r2SCAN gives monoclinic H6 K5 Rb1 (space group C2/m) a nearest-neighbour K–H distance of 2.78 Å and a nearest-neighbour Rb–H distance of 2.92 Å.